{"compound": "a-InZnO (In:Zn = 2:1)", "system": "Zn atom (bonded to 4 O; 3.72 Å from the defect) at an O vacancy with one H 3.7 Å away (charge -1; as H on metal; the missing O was bonded to 1 In and 2 Zn; the metals nearest to the vacant site are Zn at 1.7 Å, In at 1.8 Å, Zn at 1.8 Å, Zn at 3.0 Å and In at 3.4 Å)", "method": "r2SCAN", "remark": "such values missed their lab check; a learned potential made the glass; it may ionize in a larger cell; metals trap two of the electrons, and in HSE06 such forms are almost never as stable as charge +1", "nuclear quadrupole coupling constant C_Q of ⁶⁷Zn [MHz]": 20.1, "EFG asymmetry parameter η": 0.34}
{"compound": "homogeneous gas-phase protolytic reaction between Ti(CH3)Cl3 and H2O2 producing Ti(OOH)Cl3 and CH4", "method": "ωB97X-D3(BJ)", "length of the new hydrogen–carbon bond in the second reaction product [Å]": 1.10, "Mayer bond order of the new H-C bond in the second product": 1.00}
{"compound": "rhombohedral GaInO4Zn", "space_group": "R3m", "system": "Si at the O position (Si_O), ordered supercell, O site with 1 Zn + 3 In neighbours, charge state +4, Si relaxed off-site (interstitial–vacancy-like), free-carrier scattering excluded, 1×10²⁰ defects cm⁻³, direction-averaged", "method": "PBEsol (partly with r²SCAN force constants) + T-matrix and Boltzmann transport", "remark": "the same calculation in r2SCAN missed its lab check on dopants that give free carriers; the defect's scattering is probably a little low; the real, disordered material conducts heat much less well; rough, as an atom is too loosely held to be harmonic", "lattice thermal conductivity κL at 300 K for a boundary mean free path of 20 nm [W/(m K)]": 3.56, "lattice thermal conductivity κL at 300 K for a boundary mean free path of 100 nm [W/(m K)]": 4.91, "lattice thermal conductivity κL at 300 K for a boundary mean free path of 1000 nm [W/(m K)]": 6.95}
{"compound": "monoclinic HfO2", "system": "Zr at the Hf position adjacent to Sc at the Hf position (Zr_Hf–Sc_Hf), charge 0, spin 1/2, about C1 symmetry, nucleus: Hf with 7 O at 2.04 to 2.23 Å, 2.23 Å from the atom with the most spin", "method": "HSE06", "Voronoi spin population of the atom [electrons]": -0.011, "l = 1 component of the spin population in the atom's PAW sphere [electrons]": -0.001, "integrated d spin density inside the atomic PAW sphere [electrons]": -0.011}
{"compound": "α-cristobalite SiO2(101) with 4.9 single silanols per nm²", "system": "Mg atom (in C5H5MgO3; bonded to C, and to 4 O of the surface) of the adsorbed product of the step O-Mg(C5H5)* + O3 → O-Mg(C5H5O3)* (earlier: MgCp2 binds at O-H and loses Cp as CpH), coverage 0.61 per nm²", "method": "r²SCAN+rVV10", "remark": "the product may have lower forms", "internuclear distance of the magnesium-carbon bond [Å]": 2.19, "shortest Mg–O_surf bond distance [Å]": 1.90, "longest Mg–O bond length to the surface [Å]": 2.33, "height h above the top non-H atom of the adsorbate-free slab [Å]": 0.3}
{"compound": "Ta", "space_group": "P42/mnm", "system": "S migration by the interstitial mechanism, in the slowest direction, within the (001) plane", "method": "r²SCAN+rVV10 + harmonic transition-state theory on rescaled r²SCAN geometries and vibrations", "remark": "not checked against measurements", "log10 diffusivity (m²/s, T = 100 °C)": -21.8, "log10 diffusivity (m²/s, T = 400 °C)": -14.6, "log10 diffusivity (m²/s, T = 800 °C)": -11.4, "apparent activation energy of the diffusion coefficient at 400 °C [eV]": 1.18, "log10 D0 (D0 in m²/s, T = 400 °C)": -5.8}
{"compound": "barium-doped Hf0.5Zr0.5O2, antipolar orthorhombic phase (Pbca), 3.12% of cation sites doped, 1.56% of oxygen sites vacant as compensation", "system": "film constrained in plane to the (001) net of the polar phase, biaxially strained by +3%, own lowest-energy orientation, alloy modeled by one Zr16Hf15BaO63 SQS", "method": "r²SCAN+rVV10", "effective CN of Ba": 7.4, "mean bond length around Ba [Å]": 2.663, "effective CN of Hf": 6.6, "mean bond length around Hf [Å]": 2.145, "effective CN of Zr": 6.6, "mean bond length around Zr [Å]": 2.164}
{"compound": "otherwise unpassivated Ge(001)-(2×1)", "system": "reaction BCl2* → BCl* + Cl* (decomposition of an adsorbed fragment; the group's Cl moves to a surface Ge atom that is three or more bonds from its site, and its B atom bonds to a surface Ge atom that is bonded to its site) at neighbouring atoms of two dimers in one row (Ge-BCl2 and Ge-Cl), slab model with a 2.56 nm² lateral cell", "method": "RPBE//r²SCAN+rVV10", "remark": "r2SCAN+rVV10 missed its lab check on barriers", "reaction barrier [eV]": 1.08}
{"compound": "aqueous conversion of [Ce(C6H15NO3)(H2O)5]³⁺ (capped square antiprismatic, doublet, ligand bound by 3 alcohol OH and 1 amine N, protonated at coordinated alcohol O ×3) to [Ce(C6H15NO3)(H2O)4]³⁺ (dodecahedral, doublet, ligand bound by 3 alcohol OH and 1 amine N, protonated at coordinated alcohol O ×3)", "system": "balanced by liquid water; ligand, in any protonation state: triethanolamine", "method": "ωB97M-V/SMD//B3LYP-D4 with no outer waters", "remark": "not checked against measurements", "standard ΔG at 25 °C [kJ/mol]": 0.4}
{"compound": "P-3m1 HfS2 doped with 3.1×10^20 cm^-3 Br on S sites (1.04% substitution)", "system": "layered crystal in bulk form, ordered neutral dopants, lattice vectors from the r2SCAN+rVV10-relaxed undoped crystal", "method": "r²SCAN+rVV10", "remark": "not checked against measurements", "average linear lattice strain if the cell were allowed to relax [%]": 0.047, "c-axis strain εc for an unconstrained cell [%]": 0.198, "fractional change in lattice spacing normal to c if the supercell were relaxed [%]": -0.028, "Δa/a per unit doping concentration [Å3]": 1.53, "calculated band gap change due to dopant-induced lattice strain alone [eV]": 0.007}
{"compound": "N,Cl-codoped polar orthorhombic ZrO2 (Pca2_1) with N on 1.56% and Cl on 1.56% of the anion sites", "system": "zero stress, Zr32O62NCl supercell, homogeneous switching with the polar and spacer layers exchanging roles", "method": "r²SCAN+rVV10", "remark": "not checked against measurements", "energy difference between the reversed and initial states at fixed dopant positions [meV per formula unit]": 38.8, "spontaneous polarization Ps (half the switched charge along c) [μC/cm2]": 49.2}
{"compound": "tetragonal rutile O2Sn", "system": "N at the O position adjacent to N at the O position (N_O–N_O), charge 0, spin 1, about C2h symmetry, nucleus: Sn with 5 O at 2.04 to 2.08 Å and 1 N at 2.11 Å, 2.11 Å from the atom with the most spin, mean of 4 alike", "method": "HSE06", "remark": "the isotropic part lacks core polarization", "tin-119 hyperfine tensor eigenvalue with the smallest absolute value [MHz]": 171, "intermediate-magnitude principal value of the ¹¹⁹Sn hyperfine tensor [MHz]": 171, "largest-magnitude ¹¹⁹Sn A-tensor principal component [MHz]": 186}
{"compound": "c-Si", "system": "substitutional Cl (Cl_Si), charge 0, spin 1/2, about C1 symmetry, nucleus: Si with 4 Si at 2.35 to 2.36 Å, 3.65 Å from the atom with the most spin", "method": "r²SCAN on HSE06 geometries", "remark": "may be spin-contaminated; the isotropic part lacks core polarization", "isotropic hyperfine constant a(²⁹Si) [MHz]": -32.2, "axial spin-dipolar term b of the ²⁹Si A-tensor (A∥ = a_iso + 2b) [MHz]": -2.66}
{"compound": "amorphous Si3N4 with surface densities of 4.3 F per nm² and 4.3 NH per nm²", "system": "surface N atom (bonded to H and 2 Si, and to Zr of the adsorbate; 0.8 Å below the adsorbate-free surface's top heavy atom) beside intact adsorbed ZrCl4, adsorbed at an areal density of 0.86/nm²", "method": "HSE06 ΔSCF on r²SCAN+rVV10 geometries", "remark": "its lab check passed, but had no case like this; one small patch, and a learned potential made the glass; the surface is metastable, as it has a lower form", "N 1s binding energy (referenced to the vacuum level of the adsorbate-free surface, calibrated to one measured line) [eV]": 403.51, "N 1s binding energy shift relative to the substrate peak [eV]": 0.60}
{"compound": "monoclinic ZrO2(-111) with a hydroxylated surface: terminal OH 2.3 nm⁻², bridging OH 2.3 nm⁻², H2O 2.3 nm⁻²", "system": "reaction O-H* + InMe3 → O-InMe2* + CH4 (first ligand exchange), slab model with a 1.33 nm² lateral cell", "method": "RPBE//r²SCAN+rVV10", "remark": "not checked against measurements", "energy of reaction between isolated reactants and isolated products [eV]": -1.35, "reaction energy from separated reactants to adsorbed products, before desorption [eV]": -1.23, "ΔE_des of the gaseous product [eV]": -0.12}
{"compound": "a-InGaO (In:Ga = 1:5)", "system": "Ga atom (bonded to 5 O; 2.76 Å from the defect) (the higher in shift of 2 such) at interstitial H (charge -1; as a hydroxyl; nearest metals Ga at 2.6 Å, Ga at 2.6 Å, Ga at 2.8 Å, Ga at 2.8 Å and In at 3.0 Å)", "method": "r2SCAN", "remark": "not checked against measurements; a learned potential made the glass; the structure isn't a minimum in HSE06; metals trap two of the electrons, and in HSE06 such forms are almost never as stable as charge +1; includes a lasting rearrangement of the glass; without the cell's charged background, about 0.2 eV higher per unit of positive charge; with the core hole its sign may differ", "initial-state Ga 1s core-level binding energy shift relative to the Ga average in the defect-free film [eV]": 0.47, "initial-state Ga 1s core-level shift (CLS) from the same atom's binding energy in the pristine structure [eV]": 0.47}
{"compound": "Si vacancy near the interface of SiO2 on the (1-100) face of 4H-SiC", "system": "site coordinated to 4 C in the 4H-SiC layer, at a distance of 5.5 Å from interface 1", "method": "HSE06", "remark": "one site in one model; this method missed its lab check", "effective U for charge state -2 [eV]": 0.41, "effective U for charge state -3 [eV]": 0.45}
{"compound": "amorphous multicomponent oxide with In, Ga and Zn cations in a mole ratio of 2:1:1", "system": "In atom (bonded to 6 O; 3.99 Å from the defect) at an O vacancy holding one H (charge -1; as H on metal; the missing O was bonded to 2 In and 1 Ga; nearest metals In at 2.0 Å, In at 2.1 Å, Ga at 2.1 Å, Zn at 2.7 Å and Zn at 3.2 Å)", "method": "LAK on r²SCAN geometries", "remark": "such values missed their lab check, which had only other elements; a learned potential made the glass; it may ionize in a larger cell; metals trap two of the electrons, and in HSE06 such forms are almost never as stable as charge +1", "¹¹⁵In quadrupole coupling C_Q (eQV_zz/h) [MHz]": -150}
{"compound": "amorphous As2Se3 network", "system": "reaction As-As + HF → As-F + H-As of one molecule with one As-As bond, at one 2.51 Å bond picked as typical, with the attacked As bonded to 2 Se and 1 As, and the leaving As to 2 Se and 1 As at angles of 94° and 101° to the bond, in the product", "method": "r²SCAN+rVV10", "remark": "a learned potential made the glass", "Bader charge on the attacked As atom [e]": 0.94, "q_Bader(leaving As) [e]": 0.58, "Bader charge of the molecule-derived F [e]": -0.70, "net atomic charge of the transferred H from Bader analysis [e]": -0.24}
{"compound": "amorphous In-Ga-Zn oxide (In:Ga:Zn = 3:1:1)", "system": "O atom (bonded to 4 In; 2.98 Å from the defect) at interstitial H (charge -1; as a hydroxyl; nearest metals Zn at 2.5 Å, In at 2.6 Å, In at 2.6 Å, Ga at 2.6 Å and In at 2.9 Å)", "method": "LAK on r²SCAN geometries", "remark": "such values missed their lab check; a learned potential made the glass; metals trap two of the electrons, and in HSE06 such forms are almost never as stable as charge +1; includes a lasting rearrangement of the glass", "¹⁷O NMR quadrupolar coupling parameter C_Q [MHz]": 1.94}
{"compound": "clean (110) surface of molybdenum", "system": "band of the antisymmetric Mo-N stretch of NH2 bonded to two Mo (one mode per cell) at the reacting site before the step NH2* → NH* + H* (earlier: NH2 is adsorbed alone), computational cell 1.1 nm² in area", "method": "r²SCAN+rVV10", "d_avg of the bonds involved in the stretching mode [Å]": 2.173, "longitudinal Cartesian force constant between the bonded atoms [eV/Å²]": 7.3}
{"compound": "homogeneous gas-phase protolytic reaction between Pt(CH3O)(CH3)(CO)2 and CH3OH producing Pt(CH3O)2(CO)2 and CH4", "method": "PW6B95-D3(BJ)//ωB97X-D3(BJ)", "remark": "the same calculation in ωB97M-V missed its lab check on transition metals' reaction enthalpies", "H(products) − H(reactants) at 298 K [kJ/mol]": -1.6}
{"compound": "N on O's site near the interface of SiO2 on the polar faces of GaN", "system": "2.6 Å into the amorphous SiO2 from interface 2, the N face, (000-1), of GaN against SiO2, at a site bonded to 2 Si", "method": "TASK", "remark": "one site in one model; includes a wider rearrangement of the stack; not converged with the cell's size; the same calculation in HSE06 missed its lab check", "effective U for charge state +2 [eV]": -0.12, "effective U for charge state +1 [eV]": 0.26}
{"compound": "Mn_Sc substitutional defect at the coincidence-site interface of Al3Sc(111) and TiN(111), the latter Ti-terminated", "system": "solute coverage 1 atom per 0.87 nm², 1:4 coincidence cell, 0° rotation, TiN strained -3.4% and -3.4%", "method": "RPBE", "remark": "the same calculation in r2SCAN missed its lab check; an idealized interface, with no sites tried inside the TiN; the conductor would break within itself first", "Rice-Wang strengthening energy per solute atom (positive = strengthening, negative = embrittling), solute remaining on the TiN surface [eV]": 2.04}
{"compound": "amorphous multicomponent oxide with In, Ga and Zn cations in a mole ratio of 2:1:2", "system": "In atom (neighbours O at 2.04, 2.15, 2.30, 2.34 and 2.39 Å; H at 1.85 Å; nearest metal Zn at 3.03 Å; 1.85 Å from the defect) at an O vacancy holding two H (charge 0; as two H on metals; the missing O was bonded to 2 In and 1 Zn; nearest metals Zn at 2.0 Å, In at 2.1 Å, Zn at 2.9 Å, In at 3.1 Å and Zn at 3.4 Å)", "method": "HSE06 ΔSCF on r²SCAN geometries", "remark": "not checked against measurements; a learned potential made the glass; includes a lasting rearrangement of the glass", "In 3d chemical shift in binding energy, referenced to the average of all In sites in the defect-free film [eV]": -0.02}
{"compound": "the gas-phase protolysis WH2(O)Cl2 + H2 → WH3(O)Cl + HCl", "method": "transition-state theory with Eckart tunneling on ωB97M-V//ωB97X-D3(BJ) (ωB97X-V for some structures)", "remark": "this method missed its lab check on rates", "log10 of the high-pressure-limit rate constant (cm³ molecule⁻¹ s⁻¹) at 100 °C": -27.7, "log10 of the high-pressure-limit rate constant (cm³ molecule⁻¹ s⁻¹) at 200 °C": -24.4, "log10 of the high-pressure-limit rate constant (cm³ molecule⁻¹ s⁻¹) at 300 °C": -22.2, "log10 of the high-pressure-limit rate constant (cm³ molecule⁻¹ s⁻¹) at 400 °C": -20.7}
{"compound": "the aqueous oxidation of the Si-C bond of Si(OH)F2-CH3 (a cluster model of a low-k organosilicate) by H2O2 with F⁻", "system": "3 further explicit waters, etchant at 1 mol/L, its parts already together, multistep oxidation", "method": "ωB97M-V/SMD//B3LYP-D4", "remark": "this method missed its lab check; probably too high, as this functional overestimates saddles with a long O-O bond", "ΔE_TS2 vs. isolated reactants, C-O formation + Si-C scission + O-O scission + H transfer [kJ/mol]": 78.1}
{"compound": "oxygen vacancy near the Si2N2O/Si(001) interface", "system": "interface 1, depth 2.7 Å into a-Si2N2O, 2 silicon neighbors", "method": "HISS", "remark": "one site in one model; shallow levels aren't counted; the defect moves or rebonds away from this site", "charge state stable for all Fermi levels in the Si band gap [e]": 0.00}
{"compound": "A-type La2O3", "system": "Ge at the La position (Ge_La), charge 0, spin 1/2, about C3v symmetry, nucleus: La with 7 O at 2.34 to 2.78 Å, 6.65 Å from the atom with the most spin", "method": "HSE06", "remark": "this charge is never the stable one", "Voronoi spin population of the atom [electrons]": 0.000}
{"compound": "Cu(100) with adsorbed C2H6 and no other surface species or termination layer", "system": "0.99 intact molecules per nm²", "method": "vdW-DF2", "remark": "the same calculation in r2SCAN+rVV10 missed its lab check", "adsorption energy (negative if bound) [eV]": -0.20}
{"compound": "amorphous In-Ga oxide (In:Ga = 1:2)", "system": "O atom (neighbours Ga at 1.78 Å (which has 4 O), Ga at 1.79 Å (4 O); 3.12 Å from the defect) at an O vacancy (charge +2; the missing O was bonded to 2 In and 1 Ga; nearest metals In at 2.2 Å, In at 2.3 Å, Ga at 2.8 Å, Ga at 3.3 Å and Ga at 3.5 Å)", "method": "r2SCAN", "remark": "such values missed their lab check; a learned potential made the glass; includes a lasting rearrangement of the glass", "¹⁷O NMR quadrupolar coupling parameter C_Q [MHz]": -5.77, "EFG asymmetry parameter η": 0.67}
{"compound": "V_O defect in the interface region of a-La2O3 on a-HfO2", "system": "a-HfO2 side, 0.5 Å from interface 1, local coordination 2 Hf + 2 La", "method": "r2SCAN", "remark": "one site in one model; shallow levels aren't counted; a lower structure may be missing", "equilibrium trap charge state with EF at Ev of a-La2O3 [e]": 2, "q(EF = E_CBM), a-La2O3 [e]": -1}